Simulation summary

According to HSE06 hybrid DFT, LuYRu2Si2 (P4mm) has a DOS within ~0.2 eV of EF of 0.457 states/eV per atom.

At the DFT (PBEsol) level, trigonal Co2Cd2Ge (P-3m1, no. 164) shows a DOS within ~0.2 eV of EF of 0.740 states/eV per atom, a Voigt–Reuss–Hill shear modulus of 48.90 GPa, a VRH-averaged elastic modulus E of 129.6 GPa, a c11 of 205.4 GPa, a c12 of 122.5 GPa and a c13 of 84.48 GPa.

According to WC, CsCl-type RhIn (under biaxial strain of -1.6% in the (110) plane) has a DOS within ~0.2 eV of EF of 0.572 states/eV per atom and an avg. Fermi velocity vF of 4.146 10⁵ m/s.

According to DFT (PBEsol), rhombohedral Ti2GaP (R-3m, no. 166) has a DOS within ~0.2 eV of EF of 0.576 states/eV per atom, an avg. Fermi velocity vF of 2.425 10⁵ m/s, a Voigt–Reuss–Hill shear modulus of 42.24 GPa, a VRH-averaged elastic modulus E of 113.1 GPa, a c11 of 181.6 GPa and a c12 of 83.77 GPa.

According to r2SCAN meta-GGA, cubic LiRhPdZn (F-43m, no. 216) has a DOS within ~0.2 eV of EF of 0.490 states/eV per atom and an avg. Fermi velocity vF of 5.757 10⁵ m/s.

According to BLYP, tetragonal Ti5Pt3 (P-4m2, no. 115) has a DOS within ~0.2 eV of EF of 0.768 states/eV per atom.

At the r²SCAN+rVV10 level, trigonal ZrTiSnTe6 (P3m1, no. 156) shows a DOS within ~0.2 eV of EF of 0.344 states/eV per atom.

According to DFT-LDA, hexagonal zirconium nitride (ZrN) (P-62m, no. 189) (under biaxial strain of +1.2% in the (0001) plane) has a DOS within ~0.2 eV of EF of 0.690 states/eV per atom.

According to DFT-LDA, rhombohedral MgScS2 (R-3m, no. 166) has a DOS within ~0.2 eV of EF of 0.440 states/eV per atom and an avg. Fermi velocity vF of 4.325 10⁵ m/s.

At the WC level, tetragonal Nb2Ru (I4/mcm, no. 140) (constrained to the Nb2Fe lattice) shows a DOS within ~0.2 eV of EF of 1.012 states/eV per atom.

According to DFT (PBEsol), WMo2Ta (P4/mmm) (on the lattice of WMo2Cr) has a DOS within ~0.2 eV of EF of 0.431 states/eV per atom and an avg. Fermi velocity vF of 8.045 10⁵ m/s.

At the SCAN level, tetragonal TiCoAl5 (P4/mmm, no. 123) shows a DOS within ~0.2 eV of EF of 0.360 states/eV per atom.

According to DFT (PBEsol), LaCuZnGa2 (I-4m2) has a DOS within ~0.2 eV of EF of 0.400 states/eV per atom, a Voigt–Reuss–Hill shear modulus of 46.46 GPa, a VRH-averaged elastic modulus E of 118.9 GPa, a c11 of 164.6 GPa, a c12 of 40.25 GPa and a c13 of 67.18 GPa.

At the optB88-vdW level, MoRh2 (Cmcm) shows a DOS within ~0.2 eV of EF of 0.940 states/eV per atom.

According to WC, tetragonal BaMnGa2Ge (P4/mmm, no. 123) (under biaxial strain of +1.2% in the (100) plane) has a DOS within ~0.2 eV of EF of 0.431 states/eV per atom, a ΔE vs. the undeformed cell of 3.947 meV/atom and an avg. in-plane stress (+ = tension) of 2.501 GPa.

According to HSE06+D3(BJ), Bi2Te3-type In2Te3 (R-3m) (+1.2% uniaxial strain along [0001]) has a DOS within ~0.2 eV of EF of 0.163 states/eV per atom, a ΔE vs. the undeformed cell of 0.614 meV/atom and a uniaxial stress (+ tensile, − compressive) of 0.534 GPa.

According to HISS+SOC, Cd4SnSb (P4/mmm) (on the lattice of Mg4SnSb) has a DOS within ~0.2 eV of EF of 0.334 states/eV per atom.

According to BEEF-vdW, cubic La2AgCu (Fm-3m, no. 225) has a DOS within ~0.2 eV of EF of 1.114 states/eV per atom and an avg. Fermi velocity vF of 3.208 10⁵ m/s.

According to r²SCAN+D3(BJ), beta1-Cu3Al (Fm-3m, no. 225) (+1.5% [111] uniaxial strain) has a DOS within ~0.2 eV of EF of 0.253 states/eV per atom, an avg. Fermi velocity vF of 12.23 10⁵ m/s, a ΔE vs. the undeformed cell of 2.362 meV/atom and a uniaxial stress (+ tensile, − compressive) of 4.308 GPa.

According to HSE06 hybrid DFT, CdRuNiPb (F-43m) has a DOS within ~0.2 eV of EF of 0.415 states/eV per atom, an avg. Fermi velocity vF of 5.537 10⁵ m/s, a Voigt–Reuss–Hill shear modulus of 32.30 GPa, a VRH-averaged elastic modulus E of 90.15 GPa, a c11 of 158.0 GPa and a c12 of 136.2 GPa.

At the r2SCAN meta-GGA level, orthorhombic Ta3MoCo2 (Fmm2, no. 42) shows a DOS within ~0.2 eV of EF of 0.827 states/eV per atom, a Drude plasma energy ħω_p averaged over directions of 3.193 eV and a direction-averaged resistivity scaling figure of merit (ρ0λ) of 14.11 10⁻¹⁶ Ω m².

According to AM05, delta-Al3Ni2 (P-3m1) (+0.75% shear strain between [0001] and [11-20]) has a DOS within ~0.2 eV of EF of 0.265 states/eV per atom.

According to TASK, tetragonal ZrNbSe4 (I-4m2, no. 119) (-1% [001] uniaxial strain) has a DOS within ~0.2 eV of EF of 0.368 states/eV per atom.

At the DFT (PBEsol) level, tetragonal YIrPO (P4/nmm, no. 129) shows a DOS within ~0.2 eV of EF of 0.230 states/eV per atom, a Voigt–Reuss–Hill shear modulus of 62.47 GPa, a VRH-averaged elastic modulus E of 162.1 GPa, a c11 of 280.8 GPa, a c12 of 128.3 GPa and a c13 of 78.57 GPa.

According to HSE06 hybrid DFT, BaTaP2 (R-3m) has a DOS within ~0.2 eV of EF of 0.469 states/eV per atom, an avg. Fermi velocity vF of 5.144 10⁵ m/s, a Voigt–Reuss–Hill shear modulus of 54.86 GPa, a VRH-averaged elastic modulus E of 137.4 GPa, a c11 of 150.1 GPa and a c12 of 47.51 GPa.

At the SCAN level, rhombohedral LiNi (R-3m, no. 166) (constrained to the MgNi lattice) shows a DOS within ~0.2 eV of EF of 0.406 states/eV per atom, a spin polarisation in the vicinity of the Fermi level of -32.28 % and a largest single-site spin moment (m_max) of 0.696 μ_B.

At the mBEEF level, tetragonal Ca3Ag2Ga (P4/mmm, no. 123) shows a DOS within ~0.2 eV of EF of 0.578 states/eV per atom.

At the HSE06 hybrid DFT level, orthorhombic Ti3PtN (Pmmm, no. 47) shows a DOS within ~0.2 eV of EF of 0.513 states/eV per atom.

At the HSEsol level, orthorhombic Lu2RuP (Amm2, no. 38) (constrained to the La2RuP lattice) shows a DOS within ~0.2 eV of EF of 0.492 states/eV per atom and an avg. Fermi velocity vF of 3.907 10⁵ m/s.

At the DFT-LDA level, YPd2P2 (P4/mmm) shows a DOS within ~0.2 eV of EF of 0.420 states/eV per atom.

According to DFT-LDA, Mo2N (R-3m) has a DOS within ~0.2 eV of EF of 0.556 states/eV per atom and an avg. Fermi velocity vF of 4.233 10⁵ m/s.

At the HISS+SOC level, rhombohedral YSc2 (R-3m, no. 166) shows a DOS within ~0.2 eV of EF of 1.583 states/eV per atom and an avg. Fermi velocity vF of 2.387 10⁵ m/s.